Calculated properties

NaPSe3 (P-1), (100) surface, 11.8 Å film
functional: PBEsol
ionization potential (IP): 5.48 eV